First-principles data

trigonal Ca₃Fe₂PbO₉ [P-3m1, no. 164]; LDA (remark: doubtful: it includes the strain energy of another functional's geometry); formation energy per atom -2.2 eV atom⁻¹